Computed values

- Cr0.75Sb1.25S3 (space group P1), chemically disordered alloy: r²SCAN+rVV10 (remark: The cell didn't keep the structure that is given, since its atoms moved up to 1.1 Å from their sites, so its values are those of a distorted form) E_form -0.50 eV per atom
- magnesium cadmium zinc selenide (MgCdZn2Se4) (space group I-42m), lithium replacing zinc: r²SCAN+rVV10 with HSE06 band edges (remark: further charges may be stable) charge-state transition level (0/-1) referenced to the VBM 0.36 eV, charge-state transition level (0/-1) under the CBM 2.07 eV
- corundum (aluminum oxide), oxygen vacancy neighboring zinc replacing aluminum: hybrid DFT (HSE06) (remark: shallow levels aren't counted) upper limit of the stable charge-state range 2 e, minimum stable charge -1 e
- holmium rhodium germanide (HoRh2Ge2) (space group I4/mmm), (001) surface plane, Ge-terminated, with 2 Rh beneath: DFT (r2SCAN) E_vac − EF 4.56 eV
- Hg2CuBS4 (space group I-4), hydrogen at an interstitial site: r²SCAN with HSE06 band edges charge-state transition level (+1/0) referenced to the VBM 1.25 eV, charge-state transition level (+1/0) under the CBM 0.01 eV
- ZnIn2TeSe3 (space group P1), Li on Zn's site, in the growth that favours it most: r²SCAN+rVV10 with HSE06 band edges (remark: further charges may be stable) formation energy with the Fermi level at midgap 0.46 eV
- potassium neodymium copper sulfide (KNd2CuS4) (space group Cmcm), (001) surface plane, terminated by a half layer of KCuS, with S beneath, from the bulk band edges: DFT (r2SCAN) (remark: 4f levels left out) electron affinity 3.76 eV
- Sr6GeO8 (space group Fm-3m): DFT (r2SCAN) E_form -2.73 eV per atom
- praseodymium iron germanide (PrFeGe3) (space group I4mm), (110) surface plane, PrFeGe-terminated, with 2 Ge beneath: DFT (r2SCAN) E_vac − EF 3.61 eV
- BiGdO2I2 (space group P4mm): hybrid DFT (HSE06) calculated band gap of the monolayer 2.66 eV
- TiBr2F (space group Immm): r²SCAN+U+rVV10 calculated bandgap 1.61 eV
- BaB2Se6 (space group Cmce), fluorine replacing selenium, site 16g at 0.21 0.19 0.59, in the growth that favours it most: r²SCAN with HSE06 band edges ΔEf(q = +1) with the Fermi energy at the VBM 0.79 eV, ΔEf(q = 0) with the Fermi energy at the VBM 1.56 eV, ΔEf(q = -1) with the Fermi energy at the VBM 2.40 eV
- molybdenum digermanide (MoGe2) (space group Pnma), isolated Sn solute atom: DFT (r2SCAN) (remark: it replaces Ge) solution enthalpy at the solid solubility limit 0.47 eV, volume change 6.6 Å³ per solute atom
- c-boron nitride, hydrogen at an interstitial site neighboring oxygen replacing nitrogen: DFT (r2SCAN) metastable charge-state transition level (+2/+1) referenced to the VBM 2.14 eV, metastable charge-state transition level (+1/0) referenced to the VBM 1.71 eV
- ScV2Al20 (space group Fd-3m), (111) surface, ending in 3 Al over 3 Al and 6 Al: DFT (r2SCAN) E_vac − EF 4.47 eV
- beta-lead monoxide (space group Pbcm), lithium replacing lead, in the growth that favours it most: r²SCAN+rVV10 with HSE06 band edges (remark: further charges may be stable) formation energy with the Fermi level at midgap 0.60 eV
- hafnium germanate (HfGeO4) (space group I41/a), oxygen vacancy: r²SCAN with HSE06 band edges (remark: further charges may be stable) charge-state transition level (+2/0) referenced to the VBM 2.79 eV, charge-state transition level (+2/0) under the CBM 3.43 eV
- defect chalcopyrite Al2HgS4(100) slab, terminated by a half layer of S, with a half layer of S and HgAl2 beneath, from the bulk band edges: hybrid DFT (HSE06) electron affinity 4.78 eV
- TaCsB2O6 (space group Pmn21), cesium vacancy: hybrid DFT (HSE06) (remark: further charges may be stable) charge-state transition level (0/-1) referenced to the VBM 0.95 eV, charge-state transition level (0/-1) under the CBM 3.99 eV
- BaZn2(PO4)2 (space group P21/c), K on Ba's site: hybrid DFT (HSE06) (remark: further charges may be stable) charge-state transition level (0/-1) referenced to the VBM 0.70 eV, charge-state transition level (0/-1) under the CBM 5.42 eV
- Cu6NbVTe8 (space group P-42m), Nb on V's site, in the growth that favours it most: r²SCAN+rVV10 with HSE06 band edges ΔEf(q = 0) with the Fermi energy at the VBM 0.01 eV
- V2BaTeO8 (space group P21/c), antisite tellurium on the barium sublattice: r²SCAN with HSE06 band edges (remark: From another starting structure this defect rearranged the whole cell, so a lower form exists, its energies are upper limits, and its levels may be wrong) unpaired electron count at charge +4 0.00, unpaired electron count at charge +2 0.00, unpaired electron count at charge +1 1, unpaired electron count at charge 0 0.00
- In2TeS2(001) slab (space group I41md), terminated by a half layer of In, with Te beneath, from the bulk band edges: hybrid DFT (HSE06) electron affinity 3.20 eV
- cesium thulium zinc telluride (CsTmZnTe3) (space group Cmcm), (010) surface plane, terminated by a half layer of Cs, with a half layer of Cs and 2 Te beneath: r²SCAN+rVV10 surface energy per unit area 0.30 J m⁻²
- strontium iron phosphide (SrFe2P2) (space group I4/mmm), (103) surface plane, Fe-terminated, with P beneath: DFT (r2SCAN) Fe magnetic moment (topmost sites, within atomic spheres) 2.75 μ_B
- intermetallic CaCr2Al10(110) slab (space group P4/nmm), CaAl4-terminated, with Al and Al beneath: DFT (r2SCAN) E_vac − EF 3.93 eV
- calcium bismuth oxide (CaBi2O4) (space group C2/m), (001) surface plane, O-terminated, with Bi beneath, from the bulk band edges: hybrid DFT (HSE06) VBM depth below vacuum 6.27 eV
- thallium lead iodide (TlPbI3) (space group Cmcm), (001) surface plane, terminated by a half layer of TlI, with I beneath: r²SCAN+rVV10 outward relaxation of surface Tl atoms relative to the slab center -0.57 angstrom, outward relaxation of surface I atoms relative to the slab center 0.14 angstrom
- Tl6SCl4(101) slab (space group P4/mnc), Cl-terminated, with Tl beneath: r²SCAN+rVV10 isotropic surface stress f (tensile positive) 0.0 N/m
- C14 Fe2Mo(10-11) slab, terminated by a half layer of Fe, with 2 Fe beneath: DFT (r2SCAN) isotropic surface stress f (tensile positive) 3.1 N/m
- titanium palladium antimonide (Ti6PdSb) (space group Pm-3), (100) surface plane, Ti2Sb-terminated, with Ti beneath: DFT (r2SCAN) E_vac − EF 3.81 eV
- ThCr2Si2-type Co2LaSi2(001) slab, terminated by a half layer of La, with Si beneath: DFT (r2SCAN) outward relaxation of surface La atoms relative to the slab center -0.29 angstrom